Simulation summary

formula, space group, theory, formation energy per atom [eV per atom]
orthorhombic Zr3SeS5, Pmn2_1, r2SCAN+rVV10, -1.73